Computed values

## BiB2O4(OH) (P3_1, no. 144)
r2SCAN results
mean electron effective mass: 1.40 electron masses

## BaNpTiO6 (P-31c, no. 163)
r2SCAN results
mean electron effective mass: 13.00 electron masses

## C12H26Cl2N2O2 (P-1)
r²SCAN+rVV10 results
mean electron effective mass: 1.70 electron masses

## Cs3Rb2OsO6 (C2/m)
r2SCAN results
mean electron effective mass: 2.80 electron masses

## Rb2LiRh3F12 (R-3m)
r2SCAN results
mean electron effective mass: 8.30 electron masses

## Cs4CdF6 (R-3c, no. 167)
r2SCAN results
mean electron effective mass: 0.48 electron masses

## NdAsO4 (P21/c)
r2SCAN results
mean electron effective mass: 0.49 electron masses

## AlSiPo (R-3m, no. 166)
r²SCAN+rVV10 results
mean electron effective mass: 0.52 electron masses